[PBEsol] MgZn5Y4Mn2 (space group I4mm): theoretical density = 5.810 g cm⁻³, nearest-neighbor distance averaged over all atoms = 2.826 Å, length of lattice vector a = 4.743 Å, unit-cell parameter c = 20.75 Å, average distance from Mg to its 12 nearest neighbors = 3.046 Å, average distance from Zn to its 12 nearest neighbors = 3.043 Å
[r2SCAN] Hf3ZrO8 (space group P-43m): theoretical density = 9.620 g cm⁻³, nearest-neighbor distance averaged over all atoms = 2.089 Å, length of lattice vector a = 5.069 Å, average nearest-neighbor distance at the 4-coordinate Zr site = 2.034 Å
[r2SCAN] GaAg3 (space group P-6m2): theoretical density = 9.591 g cm⁻³, nearest-neighbor distance averaged over all atoms = 2.825 Å, length of lattice vector a = 2.923 Å, unit-cell parameter c = 9.202 Å, average nearest-neighbor distance at the 12-coordinate Ga site = 2.860 Å
[PBEsol] TiNbC2 (space group P-6m2): theoretical density = 5.533 g cm⁻³, nearest-neighbor distance averaged over all atoms = 2.096 Å, length of lattice vector a = 3.631 Å, unit-cell parameter c = 4.331 Å, average nearest-neighbor distance at the 4-coordinate Nb site = 2.114 Å
[r²SCAN+rVV10] InSbGeSe4 (space group R3m): theoretical density = 5.932 g cm⁻³, nearest-neighbor distance averaged over all atoms = 2.747 Å, length of lattice vector a = 3.987 Å, unit-cell parameter c = 38.13 Å, average Se-site bond length (first coordination sphere) = 2.828 Å
[PBEsol] ScHf3N4 (space group Cmmm): theoretical density = 11.68 g cm⁻³, nearest-neighbor distance averaged over all atoms = 2.242 Å, length of lattice vector a = 6.355 Å, lattice parameter b = 8.969 Å, unit-cell parameter c = 3.175 Å, average nearest-neighbor distance at the 6-coordinate Hf site = 2.244 Å
[PBEsol] Ba2N (space group P4/nmm): theoretical density = 3.747 g cm⁻³, length of lattice vector a = 5.045 Å, unit-cell parameter c = 10.05 Å
[r2SCAN] BaAu3Ag2 (space group P6/mmm): theoretical density = 11.74 g cm⁻³, nearest-neighbor distance averaged over all atoms = 2.921 Å
[r2SCAN] ScBiV2O8 (space group I-4m2): theoretical density = 5.116 g cm⁻³, nearest-neighbor distance averaged over all atoms = 1.808 Å, length of lattice vector a = 7.077 Å, unit-cell parameter c = 6.272 Å, average distance from Bi to its 8 nearest neighbors = 2.405 Å, average distance from Sc to its 8 nearest neighbors = 2.293 Å
[r2SCAN] YScB4 (space group Immm): theoretical density = 4.397 g cm⁻³, nearest-neighbor distance averaged over all atoms = 2.112 Å, length of lattice vector a = 3.223 Å, lattice parameter b = 5.582 Å, unit-cell parameter c = 7.435 Å, average nearest-neighbor distance at the 12-coordinate Sc site = 2.627 Å
[r2SCAN] HfMo (space group Cmme): theoretical density = 12.30 g cm⁻³, nearest-neighbor distance averaged over all atoms = 2.687 Å, length of lattice vector a = 3.250 Å, lattice parameter b = 4.911 Å, unit-cell parameter c = 9.285 Å, average nearest-neighbor distance at the 14-coordinate Hf site = 3.162 Å
[PBEsol] rock-salt zinc oxide (space group Fm-3m): theoretical density = 6.923 g cm⁻³, nearest-neighbor distance averaged over all atoms = 2.137 Å, length of lattice vector a = 4.274 Å, closest interatomic contact involving zinc = 2.137 Å [expt.: density 6.91 g/cm³ (rock salt), a = 4.28 Å (rock-salt (NaCl), metastable, retained after pressure release, energy-dispersive X-ray diffraction)]